MgAl$_2$As$_2$Te (Cmc2$_1$, #36), carriers: holes; HSE; m$_h$* in the lightest direction (HSE06) 0.31 mₑ; HSE06-calculated hole mass m$_h$ along the highest-mass direction 1.08 mₑ; assured hole DOS mass m$_{dh}$ calculated with the HSE06 hybrid functional 0.58 mₑ; N$_v$*K* for holes (HSE06) 1.0; assured hole Fermi surface complexity factor (HSE06) 1.0; smallest HSE06-calculated vertical energy distance from the hole band to the next band near the VB edge 0.06 eV
Ag$_4$Zn$_7$Al$_4$GeTe$_{16}$ (P$\bar{4}$, #81), carriers: holes; HSE; m$_h$* in the lightest direction (HSE06) 0.60 mₑ; HSE06-calculated hole mass m$_h$ along the highest-mass direction 2.58 mₑ; assured hole DOS mass m$_{dh}$ calculated with the HSE06 hybrid functional 0.79 mₑ; N$_v$*K* for holes (HSE06) 1.0; assured hole Fermi surface complexity factor (HSE06) 1.0; smallest HSE06-calculated vertical energy distance from the hole band to the next band near the VB edge 1.27 eV